Calculated properties

compound & space group & case & functional & remark & result \\
\hline
wurtzite AlN & P63mc & Zr on Al's site next to interstitial H, charge +1, spin 1/2, about Cs symmetry, nucleus: Al with 4 N at 1.88 to 1.90 Å, 3.63 Å from the atom with the most spin & r2SCAN on HSE06 geometries & this charge is never the stable one; the sign means little, as η is near 1 & quadrupole coupling eQVzz/h of ²⁷Al -1.64 MHz \\
α-Al2O3 & R-3c & Y on Al's site next to Y on Al's site, charge +1, spin 1/2, about C1 symmetry, nucleus: Al with 6 O at 1.80 to 2.01 Å, 1.97 Å from the atom with the most spin & PBEsol on HSE06 geometries & - & quadrupole coupling eQVzz/h of ²⁷Al 4.13 MHz; net spin on the atom (in its Voronoi cell) -0.005 electrons \\